DFT results

Calculations on Sb at the Bi position (site 1 of 2) in Ba₂Bi₂O₇ in Imma, #74 (1-in-8 replacement) with r²SCAN yield a unit-cell edge length a of 7.974 Å, a cell length b of 10.98 Å, a c lattice constant of 8.154 Å, an average nearest-neighbor distance at the 6-coordinate dopant site of 2.017 Å and a lattice volume change on a per-atom basis of -1.243 %.